Computed values

According to r²SCAN+rVV10, the (010) LiP surface [P2₁/c] (slab thickness = 4.9 Å) has a surface formation energy of 0.72 J m⁻².
According to r2SCAN, the (010) Mg₂Cd₃S₂Se₃ surface [Cm] (slab thickness = 8.4 Å) has a surface formation energy of 0.46 J m⁻².
According to r2SCAN, the (101̄0) MgLa₃Al₂ surface [P3̄m1] (slab thickness = 9.3 Å) has a surface formation energy of 0.94 J m⁻².
At the HSE06 level, the (001) surface of BaZnCl4 [Pbcn] (6.8 Å film) shows a surface formation energy of 0.12 J m⁻².
At the MACE-MPA-0 (machine-learned potential) level, the (001) surface of PdAsS [P213] (5.9 Å film) shows a surface formation energy of 0.45 J m⁻².
At the LDA level, the (110) Cs₂Ga₂As₂O surface [C2/m] (slab thickness = 11.4 Å) (remark: doubtful: it includes the strain energy of another functional's geometry) shows a surface formation energy of 0.45 J m⁻².
According to r2SCAN, the (110) double perovskite Ba₂CaWO₆ surface [Fm3̄m] (slab thickness = 11.8 Å) has a surface formation energy of 1.07 J m⁻².
According to MACE-MPA-0+D3(BJ) (machine-learned potential), the (010) CsTlTeSe₂ surface [C2/m] (slab thickness = 10.7 Å) has a surface formation energy of 0.26 J m⁻².